First-principles data

## monoclinic CeGaTe2 in P21/m
r²SCAN+rVV10 shifted to the HSE06 gap results
theoretical absorption onset energy minus bandgap: 0.07 eV
energy at which direct absorption first reaches 10 per micrometre: 2.10 eV
maximum theoretical PV efficiency for a 0.5-micrometer-thick absorber (direct absorption only): 27.7 %

## C10H4Br2N4S4 in P21/c
r²SCAN+rVV10 shifted to the HSE06 gap results
theoretical absorption onset energy minus bandgap: 0.05 eV
energy at which direct absorption first reaches 10 per micrometre: 2.66 eV
coefficient of direct absorption for 589 nm light: 2.5 per μm
maximum theoretical PV efficiency for a 0.5-micrometer-thick absorber (direct absorption only): 21.9 %

## orthorhombic BaCaMnTe3 in Cmcm
r²SCAN+rVV10 shifted to the HSE06 gap results
theoretical absorption onset energy minus bandgap: 0.51 eV
energy at which direct absorption first reaches 10 per micrometre: 2.84 eV
coefficient of direct absorption for 589 nm light: 0.00 per μm
maximum theoretical PV efficiency for a 0.5-micrometer-thick absorber (direct absorption only): 11.7 %

## monoclinic ReH2Cl6 in C2/c
r²SCAN+rVV10 shifted to the HSE06 gap results
theoretical absorption onset energy minus bandgap: 0.03 eV
energy at which direct absorption first reaches 10 per micrometre: 3.09 eV
coefficient of direct absorption for 589 nm light: 0.00 per μm
maximum theoretical PV efficiency for a 0.5-micrometer-thick absorber (direct absorption only): 7.1 %

## orthorhombic Mn2UNpO8 in Cmmm
r²SCAN+U shifted to the HSE06 gap results
theoretical absorption onset energy minus bandgap: 0.06 eV
energy at which direct absorption first reaches 10 per micrometre: 1.65 eV
coefficient of direct absorption for 589 nm light: 16 per μm
maximum theoretical PV efficiency for a 0.5-micrometer-thick absorber (direct absorption only): 31.5 %

## monoclinic Tl2TeSe4 in C2/m
r²SCAN+rVV10 shifted to the HSE06 gap results
theoretical absorption onset energy minus bandgap: 0.20 eV
energy at which direct absorption first reaches 10 per micrometre: 1.47 eV
coefficient of direct absorption for 589 nm light: 25 per μm
maximum theoretical PV efficiency for a 0.5-micrometer-thick absorber (direct absorption only): 22.2 %

## triclinic Ca6Co3RhO12 in P-1
r²SCAN+U shifted to the HSE06 gap results
theoretical absorption onset energy minus bandgap: 0.02 eV
energy at which direct absorption first reaches 10 per micrometre: 1.08 eV

## orthorhombic CaAg2GeSe4 in Pmn21
r²SCAN+rVV10 shifted to the HSE06 gap results
theoretical absorption onset energy minus bandgap: 0.08 eV
energy at which direct absorption first reaches 10 per micrometre: 2.70 eV
coefficient of direct absorption for 589 nm light: 2.4 per μm
maximum theoretical PV efficiency for a 0.5-micrometer-thick absorber (direct absorption only): 22.6 %

## trigonal Ba2CaPo3 in P-3m1
r²SCAN+rVV10 shifted to the HSE06 gap results
theoretical absorption onset energy minus bandgap: 0.50 eV
energy at which direct absorption first reaches 10 per micrometre: 2.58 eV
coefficient of direct absorption for 589 nm light: 0.00 per μm
maximum theoretical PV efficiency for a 0.5-micrometer-thick absorber (direct absorption only): 10.3 %

## tetragonal Ag2InAsTe4 in I-4
r²SCAN+rVV10 shifted to the HSE06 gap results
theoretical absorption onset energy minus bandgap: 0.41 eV
energy at which direct absorption first reaches 10 per micrometre: 1.56 eV
coefficient of direct absorption for 589 nm light: 29 per μm
maximum theoretical PV efficiency for a 0.5-micrometer-thick absorber (direct absorption only): 21.5 %

## orthorhombic SrLa2ThN4 in Fmm2
r²SCAN shifted to the HSE06 gap results
theoretical absorption onset energy minus bandgap: 0.30 eV
energy at which direct absorption first reaches 10 per micrometre: 2.38 eV
coefficient of direct absorption for 589 nm light: 5.1 per μm
maximum theoretical PV efficiency for a 0.5-micrometer-thick absorber (direct absorption only): 22.3 %

## Ba2HfTe4 in P21/m
r²SCAN+rVV10 shifted to the HSE06 gap results
theoretical absorption onset energy minus bandgap: 0.39 eV
energy at which direct absorption first reaches 10 per micrometre: 2.81 eV
coefficient of direct absorption for 589 nm light: 0.011 per μm
maximum theoretical PV efficiency for a 0.5-micrometer-thick absorber (direct absorption only): 13.9 %